Calculated properties

1. MnRhTiS₄ (Cm, no. 8): r²SCAN shear modulus G 39.7 GPa, E 102 GPa, Poisson coefficient 0.28, D_calc 4.60 g/cc, incompressibility K 77.8 GPa, universal elastic anisotropy index 0.34